Computed values

* KSbS2 [C2/c], (001) surface, 5.8 Å film: DFT (PBEsol) conduction band minimum below the vacuum level 3.58 eV
* PbCl2-type ThS2 [No. 62], (001) surface plane, 12.8-Å-thick slab: DFT (PBEsol) ionization potential 5.17 eV
* VCoSi [No. 216]: DFT (r2SCAN) formation enthalpy -0.54 eV/atom
* Sn2S3Se [No. 44], (110) surface plane, 10.5-Å-thick slab: PBE+D3(BJ) theoretical E_gap 0.71 eV
* NbW2MoSe8 [Pmm2], Sb substituting for W (site 2 of 2), 1 in 4: r2SCAN+rVV10 near-Fermi-level density of states (DOS, window half-width ≈ 0.4 eV) 0.219 states/eV per atom
* In3Ga2As3Sb2 [R3m]: DFT (PBEsol) K_0 53 GPa
* Co3Fe2NiP4 [No. 25]: DFT-LDA (remark: doubtful: it includes the strain energy of another functional's geometry) enthalpy of mixing ΔH_mix from the Pmm2 end members Co3Ni3P4 and Co3Fe3P4 -22.74 meV/atom
* Nb6AlAs [No. 200], P replacing As, 1 out of 4: DFT (PBEsol) a 5.101 Å, avg. dopant–NN distance (12 neighbors) 2.813 Å, per-atom volume change ΔV/V_0 -0.576 %